{"formula": "Sr₄Ti₅Si₄O₂₂(31-3) surface", "sg": "C2/m, No. 12", "xc": "DFT-r2SCAN", "surface energy [J/m2]": 1.17}